First-principles data

Formula	System	experiment	Functional	Remark	Result
CoGe(001)/Cu3TaSe4(100) Schottky contact	-	-	r2SCAN+rVV10 with HSE06 band edges	this method failed a lab check: a barrier's change between two metals on one substrate	n-type SBH 1.01 eV; p-type SBH 1.39 eV
MnGa(110)/LaOF(101) Schottky contact	-	-	r2SCAN+rVV10 with HSE06 band edges	this method failed a lab check: a barrier's change between two metals on one substrate	n-type SBH 3.02 eV; p-type SBH 3.38 eV
HoTe(100)/ZnSnAs2(100) Schottky contact	-	-	r2SCAN+rVV10 with HSE06 band edges	this method failed a lab check: a barrier's change between two metals on one substrate; 4f levels left out	n-type SBH 0.09 eV; p-type SBH 0.56 eV
TiSi/Si(110) contact	-	-	r2SCAN with HSE06 band edges	this method failed its lab check	n-type SBH 0.41 eV; p-type SBH 0.71 eV
SrSi/Ga2AsSb(110) contact	-	-	r2SCAN with HSE06 band edges	this method failed its lab check	n-type SBH 0.07 eV; p-type SBH 0.34 eV
V on Ge(001)	-	-	r2SCAN with HSE06 band edges	-	n-type SBH 0.57 eV; p-type SBH 0.08 eV
V6Si5(110)/BiTaO4(010) Schottky contact	-	-	r2SCAN+rVV10 with HSE06 band edges	this method failed a lab check: a barrier's change between two metals on one substrate	n-type SBH 1.60 eV; p-type SBH 2.61 eV
interface between Ag(001) and Hf-terminated SrHfO3(010)	-	-	r2SCAN+rVV10 with HSE06 band edges	-	n-type SBH 2.56 eV
Al_Si substitutional defect at the Si(110)/C49-TiSi2(021) interface	1.19×10¹⁴ atoms/cm²	-	HSE06 hybrid DFT	an idealized interface; the same calculation in r2SCAN failed its lab check	n-type Schottky barrier height 0.69 eV; SBH for holes 0.46 eV
Ir2Si on Si(110), with segregated Pd	-	-	r2SCAN with HSE06 band edges	this method failed its lab check	n-type SBH 0.65 eV; p-type SBH 0.47 eV
I41md NbP(103) on Fm-3m CaF2(111)	-	-	r2SCAN+rVV10 with HSE06 band edges	this method failed a lab check: a barrier's change between two metals on one substrate	n-type SBH 3.57 eV; p-type SBH 5.92 eV
MoIr3/GaN(0001) contact	-	-	r2SCAN with HSE06 band edges	this method failed its lab check	n-type SBH 1.47 eV; p-type SBH 1.68 eV
Pd2Ga/β-Ga2O3(001) contact	-	-	r2SCAN with HSE06 band edges	this method failed its lab check	n-type SBH 1.41 eV; p-type SBH 2.78 eV
NbC(100)/InGaZnO4(11-20) Schottky contact	-	-	r2SCAN+rVV10 with HSE06 band edges	this method failed a lab check: a barrier's change between two metals on one substrate	n-type SBH 0.03 eV; p-type SBH 2.96 eV
Ni2Si/BP(001) contact	-	-	r2SCAN with HSE06 band edges	this method failed a lab check: a barrier's change between two contacts on one III–V crystal; this method failed a lab check: a barrier's change between two nitrides or other such compounds on Si or Ge	n-type SBH 1.42 eV; p-type SBH 0.53 eV
P63/mmc V2AlC(0001) on Pmn21 Ag3AsS4(010)	-	-	r2SCAN+rVV10 with HSE06 band edges	this method failed a lab check: a barrier's change between two metals on one substrate	n-type SBH 0.66 eV; p-type SBH 0.93 eV
TaS3(10-2)/Al5C3N(0001) Schottky contact	-	-	r2SCAN+rVV10 with HSE06 band edges	this method failed a lab check: a barrier's change between two metals on one substrate	n-type SBH 1.65 eV; p-type SBH 0.65 eV
GdSi2/Si(001) contact	-	GdSi2 on Si: Schottky barrier for electrons = 0.37 eV ((100) face, n-type Si, polycrystalline silicide), Schottky barrier for holes = 0.71 eV (p-type Si)	r2SCAN with HSE06 band edges	4f levels left out	n-type SBH 0.43 eV; p-type SBH 0.69 eV
RuAl/Si(111) contact	-	-	r2SCAN with HSE06 band edges	this method failed its lab check	n-type SBH 0.67 eV; p-type SBH 0.45 eV
Sb2Te(0001)/rhombohedral MoS2(0001) Schottky contact	-	-	r2SCAN+rVV10 with HSE06 band edges	this method failed a lab check: a barrier's change between two metals on one substrate	n-type SBH 0.30 eV; p-type SBH 1.11 eV
Rh(100)/Ag2O3(010) Schottky contact	-	-	r2SCAN+rVV10 with HSE06 band edges	this method failed a lab check: a barrier's change between two metals on one substrate	n-type SBH 0.35 eV; p-type SBH 1.35 eV
TiAl3(101)/P2O5(100) Schottky contact	-	-	r2SCAN+rVV10 with HSE06 band edges	this method failed a lab check: a barrier's change between two metals on one substrate	n-type SBH 0.52 eV; p-type SBH 7.09 eV
Pnma NiSi(001) on Pm-3m SrTiO3(100)	-	-	r2SCAN+rVV10 with HSE06 band edges	this method failed a lab check: a barrier's change between two metals on one substrate	n-type SBH 0.22 eV; p-type SBH 3.12 eV
interface between Sb(0001) and CaCO3(10−14)	-	-	r2SCAN+rVV10 with HSE06 band edges	-	n-type SBH 3.85 eV